Calculations on Ga2Au2Ba (I4/mmm, #139) (+2.25% axial strain in the [001] direction) with GGA-PBEsol yield a lowest optical phonon frequency at Γ (imaginary shown as negative) of 58.30 cm-1.
Calculations on Mo2CuAl (P4/mmm) with SOGGA11 yield a lowest optical phonon frequency at Γ (imaginary shown as negative) of 127.5 cm-1.
Calculations on AuLuO2 (R-3m, #166) with GGA-PBEsol yield a lowest optical phonon frequency at Γ (imaginary shown as negative) of 79.45 cm-1, a mean electronic dielectric constant ε∞ of 6.058, a zero-frequency electronic refractive index (directional average) of 2.461 and a Δn (ne − no) of -0.188.
With GGA-PBEsol, we obtain for TiGeO4 (Cmmm) (+0.75% uniaxial strain along [001]) a lowest optical phonon frequency at Γ (imaginary shown as negative) of 112.9 cm-1, a lattice thermal conductivity at room temperature, averaged over x, y and z of 18.25 W/(m K) and a mean phonon thermal conductivity κph at room temperature, excluding phonon-isotope scattering of 18.54 W/(m K).
Calculations on Cd3ZnSSe2Te (Cm, #8) (ε = +3% along [010], all other strain components zero) with PET-OMat-S (machine-learned potential) yield a lowest optical phonon frequency at Γ (imaginary shown as negative) of 34.54 cm-1.
Calculations on Mo2W2Si7Ge (I4mm, #107) with PET-MAD-S 1.6 (machine-learned potential) yield a lowest optical phonon frequency at Γ (imaginary shown as negative) of 149.0 cm-1.
With HSE, we obtain for WRh2Cu (I4/mmm) a lowest optical phonon frequency at Γ (imaginary shown as negative) of 133.9 cm-1.
Calculations on RbNaPtF6 (P312) with SevenNet-0 (machine-learned potential) yield a lowest optical phonon frequency at Γ (imaginary shown as negative) of 42.41 cm-1.
With r²SCAN, we obtain for K2GeBr4 (C2/m, #12) ((001) in-plane biaxial strain of -0.5%) a lowest optical phonon frequency at Γ (imaginary shown as negative) of -68.30 cm-1, a mean electronic dielectric constant ε∞ of 3.747 and a zero-frequency electronic refractive index (directional average) of 1.936.
Calculations on Zn3IrLa4 (P4/mmm, #123) with GGA-PBEsol yield a lowest optical phonon frequency at Γ (imaginary shown as negative) of -28.06 cm-1.
With GGA-PBEsol, we obtain for MoP2 (C2/m) (at 12 GPa) a lowest optical phonon frequency at Γ (imaginary shown as negative) of 192.2 cm-1.
Calculations on ScTi5W2Zn4 (I4/mmm) with GGA-PBEsol yield a lowest optical phonon frequency at Γ (imaginary shown as negative) of 82.28 cm-1.